Computed values

| Crystal | Space group | Case | Method | Computed Eg (direct) [eV] |
|---|---|---|---|---|
| Ga₂AgPSe₂ | I4̄m2, #119 | -0.5% biaxial strain parallel to (001) | mBJ | 1.435 |